DFT results

Compound	Space group	System	Theory	Remark	Result
amorphous Ta2O5 with 4.7 OH per nm²	-	reaction O-H* + HfCl4 → O-HfCl3* + HCl at a full inhibitor layer of (dimethylamino)trimethylsilane (bound by SiMe3(NMe2) + H* → SiC3H9* + C2H7N; 3.9 per nm²), 1.27 nm² cell, gas at 10 Pa	transition-state theory on rev-vdW-DF2//r²SCAN+rVV10	not checked against measurements; a higher saddle may lie on the way; an unconfirmed saddle; one patch of a glass that a learned potential made; the slab has a lower form; with estimated vibrations	log10(net TOF / s⁻¹) at 150 °C, without competing reactions -32.6; log10(net TOF / s⁻¹) at 250 °C, without competing reactions -26.5; log10(net TOF / s⁻¹) at 350 °C, without competing reactions -22.3
non-crystalline In–Ga–Zn oxide with [In]:[Ga]:[Zn] = 4:1:1	-	Ga atom (bonded to 4 O; 2.53 Å from the defect) at an O vacancy holding two H (charge +2; as one H on metal and a hydroxyl; the missing O was bonded to 3 In and 1 Ga; nearest metals In at 2.2 Å, In at 2.2 Å, In at 2.3 Å, Ga at 2.4 Å and In at 3.1 Å)	r2SCAN meta-GGA	not checked against measurements; a learned potential made the glass; without the cell's charged background, about 0.2 eV higher per unit of positive charge; with the core hole its sign may differ	initial-state Ga 1s binding energy relative to the average for gallium in the defect-free film 0.13 eV; initial-state Ga 1s core-level shift (CLS) from the same atom's binding energy in the pristine structure 0.24 eV
non-crystalline In–Ga–Zn oxide with [In]:[Ga]:[Zn] = 4:2:3	-	O atom (bonded to 3 In and 1 Ga at 1.84 to 2.56 Å), defect-free, melt-quenched sample 2	r²SCAN with semicore states	such values missed their lab check; a learned potential made the glass	¹⁷O quadrupole coupling constant (C_Q) -3.81 MHz
amorphous SiO2 with 4.1 OH/nm²	-	reaction O-[C3H9Si]* + InMe3 → O-InMe2* + [C3H9Si]Me (InMe3 = trimethylindium) at a full inhibitor layer of (dimethylamino)trimethylsilane (bound by SiMe3(NMe2) + H* → SiC3H9* + C2H7N; 2.8 per nm²), less one molecule per cell,, 1.45 nm² periodic slab, gas held at 10 Pa	transition-state theory on ωB97M-V//r²SCAN+rVV10	not checked against measurements; one patch of a glass that a learned potential made; the slab has a lower form; with estimated vibrations	log10 k_fwd (k_fwd in s⁻¹, adsorbed reactant) at 250 °C -8.0
the aqueous cleavage of the Ge-Si bond of GeH(SiH3)2-SiH3 (a cluster model of SiGe) by OH⁻	-	3 further explicit waters, etchant at 1 mol/L, direct path with no adduct	ωB97M-V/C-PCM//B3LYP-D4	this method missed its lab check; no saddle was found, so a constrained structure stands in for it	free energy of activation for step 1 (Ge-Si bond rupture with Ge-O bond formation) relative to the separate reactants at 25 °C 120.8 kJ mol⁻¹
MoO adsorbed on Mo(110) precovered with 10.7 O per nm²	-	1.12 nm² cell	rev-vdW-DF2	the layer rearranges into a higher form than its reference, and a lower one may exist; an adsorbed state may be short-lived; the layer has a lower arrangement that the search missed	minimum Mo(ads)-Mo(surf) bond distance 2.44 Å; shortest O–Mo bond length between adsorbate and surface 2.07 Å; d_Mo–O of the adsorbed species 2.01 Å
Br⁻ production by DEA to gas-phase MoBr5 with MoBr4 as the neutral fragment	-	-	ωB97M-V//ωB97X-D3(BJ)	not checked against measurements	0 K thermochemical threshold energy -2.27 eV
monoclinic HfO2	No. 14	Cr_{Hf}	r²SCAN with HSE06 band edges	less sure for a partly filled d or f shell; the host's gap may be too narrow; this method missed its lab check	(−/2−) level relative to the valence band maximum 4.68 eV; (−/2−) level's depth below the conduction band minimum 1.01 eV
the gas-phase silylation MoO2Cl2 + Si2H6 → MoO2(SiH3)Cl + SiH3Cl	-	-	ωB97X-D3(BJ)	-	bond length r(Mo–Cl) (reactant 1, reacting bond) 2.24 Å; BO_Mayer(Mo–Cl) of the reacting bond in reactant 1 1.00; Mo Hirshfeld charge (first reactant) 0.89 e; r_Si–Si (reacting bond, reactant 2) 2.33 Å; Si-Si Mayer bond order (reacting bond, second reactant) 0.95; Hirshfeld partial charge on Si at the reaction site of the second reactant 0.2 e
surface step cyclo[CH(SiI3)CHCHCHCH]* → (Cp)* + SiI3* on the Ru/Si-terminated CsCl-type RuSi(110) surface	-	-	rev-vdW-DF2	this method missed its lab check	activation energy from the adsorbed reactant 0.67 eV; ETS relative to the gas-phase reactant -0.93 eV
O vacancy in amorphous In–Ga–Zn–O with a cation ratio In:Ga:Zn of 1:2:1	-	N = 171 atoms, sample 7	DD-PBE0 + transition-state theory with r²SCAN prefactors	a learned potential made the glass; not checked against measurements	Arrhenius Ea of defect diffusivity D, charge +2, 100–400 °C 1.84 eV; log10 of the frequency factor D0 for diffusion in cm²/s, charge +2, 100–400 °C -1.4
gas-phase addition of SiH2Cl2 to MoO2F2 to form MoO(SiH2ClO)ClF2	-	-	ωB97M-V//ωB97X-D3(BJ)	not checked against measurements	enthalpy of activation at 298 K (singlet pathway, from separated reactants) 54.8 kJ mol⁻¹